Compound; System; Method; Remark; Result
two-atom system of uncharged Rb and Sb in free space; most stable electronic state found within the spin-unrestricted approach; scalar-relativistic r²SCAN; -; "S² expectation value at an internuclear distance of 2.2 Å 0.00; S² expectation value at an internuclear distance of 2.4 Å 2.01; S² expectation value at an internuclear distance of 2.6 Å 2.01; S² expectation value at an internuclear distance of 2.8 Å 2.01; S² expectation value at an internuclear distance of 3 Å 2.01"
amorphous Al2O3 film surface with an areal OH density of 7.2/nm²; acetylacetone (enol) adsorbed, 1.11 nm² supercell, gas pressure 10 Pa; transition-state theory on rev-vdW-DF2//r²SCAN+rVV10; "not checked against measurements; one patch of a glass that a learned potential made; the slab has a lower form"; common logarithm of the fraction of sites occupied by the intact molecule at equilibrium at 250 °C, disregarding reactions -3.3
bare TiN(100); "reaction [C2H3O2]* + MoCl5 → Cl* + [C2H3O2]MoCl4* at a full inhibitor layer of acetic acid (bound by AcOH → C2H3O2* + ½ H2; 5.6 per nm²), 1.78 nm² cell"; optB88-vdW//r²SCAN+rVV10; "not checked against measurements; from a constrained structure, not a true saddle"; apparent barrier (transition state vs. separated reactants) -0.92 eV
amorphous In-Ga-Zn-O (In:Ga:Zn = 4:1:1); "In atom (bonded to 6 O; 2.70 Å from the defect) at interstitial H (charge -1; as a hydroxyl; nearest metals In at 2.3 Å, Zn at 2.4 Å, In at 2.6 Å, In at 2.7 Å and In at 3.4 Å)"; r²SCAN; "not checked against measurements; a learned potential made the glass; it may ionize in a larger cell; metals trap two of the electrons, and in HSE06 such forms are almost never as stable as charge +1; includes a lasting rearrangement of the glass; without the cell's charged background, about 0.2 eV higher per unit of positive charge; with the core hole its sign may differ"; "initial-state In 1s core-level shift (CLS) from the mean In binding energy in the defect-free film -0.32 eV; initial-state ΔBE(In 1s) vs. the same atom without the defect -0.15 eV"